Calculated properties

crystal  space group  case  functional  result
Cu5Ni  P4/mmm, tetragonal  -  DFT (r2SCAN)  lowest optical-branch frequency at the BZ center (negative for an imaginary mode) 94.82 cm^-1
Bi2SeS  R3m, rhombohedral  -  DFT (r2SCAN)  lowest optical-branch frequency at the BZ center (negative for an imaginary mode) -48.42 cm^-1
magnesium nitride (Mg3N2)  P63/mmc, hexagonal  biaxially strained by -2.25% in the (0001) plane, cell otherwise fixed  hybrid DFT (HSE06)  lowest optical-branch frequency at the BZ center (negative for an imaginary mode) 141.7 cm^-1
wurtzite-derived Zn2PN3  -  (010) in-plane biaxial strain of -1%  DFT (r2SCAN)  lowest optical-branch frequency at the BZ center (negative for an imaginary mode) 130.8 cm^-1; direction-averaged optical dielectric constant 5.001; n_avg (long-wavelength limit, mean over directions) 2.236
LaLiSTe  R-3m, rhombohedral  (10-10) in-plane biaxial strain of +1.5%  DFT (PBEsol)  lowest optical-branch frequency at the BZ center (negative for an imaginary mode) 51.08 cm^-1
A15 tungsten  -  +0.5% [110] uniaxial strain  MACE-MPA-0 (machine-learned potential)  lowest optical-branch frequency at the BZ center (negative for an imaginary mode) 70.60 cm^-1
Pt2CuGa  I4/mmm  -  DFT (PBEsol)  lowest optical-branch frequency at the BZ center (negative for an imaginary mode) 87.13 cm^-1
Mg2Ni4AsP3  Amm2, orthorhombic  shear strain of +1.8% between the [100] and [001] directions  DFT (PBEsol)  lowest optical-branch frequency at the BZ center (negative for an imaginary mode) 72.01 cm^-1
GaAlO3  R3m, rhombohedral  at p = 2 GPa  rev-vdW-DF2  lowest optical-branch frequency at the BZ center (negative for an imaginary mode) 128.7 cm^-1; lattice thermal conductivity in the c direction at 300 K 6.670 W/mK
MgLuCu2  Fm-3m, cubic  -  WC  lowest optical-branch frequency at the BZ center (negative for an imaginary mode) 105.0 cm^-1
Ru2CoAl3  P4/mmm  -  DFT (r2SCAN)  lowest optical-branch frequency at the BZ center (negative for an imaginary mode) 134.8 cm^-1
Hg7Se2Te5  R3m  -  Stillinger-Weber (force field)  lowest optical-branch frequency at the BZ center (negative for an imaginary mode) 16.44 cm^-1
Cd4S3Te  P3m1, trigonal  -  DFT (r2SCAN)  lowest optical-branch frequency at the BZ center (negative for an imaginary mode) 25.08 cm^-1; average κ_L at 300 K 4.038 W/mK; lattice thermal conductivity in the c direction at 300 K 2.907 W/mK; orientation-averaged phonon thermal conductivity at 300 K for isotopically pure material 4.137 W/mK
TaNbSi  Fmmm, orthorhombic  -  DFT (PBEsol)  lowest optical-branch frequency at the BZ center (negative for an imaginary mode) 111.5 cm^-1; electron-phonon mass enhancement parameter λ 0.326; electron mean free path at 300 K 5.004 nm
TeAsCl  P3m1, trigonal  -  rVV10  lowest optical-branch frequency at the BZ center (negative for an imaginary mode) 95.25 cm^-1
HfV3N4  Pmm2, orthorhombic  -  MACE-MPA-0 (machine-learned potential)  lowest optical-branch frequency at the BZ center (negative for an imaginary mode) 37.55 cm^-1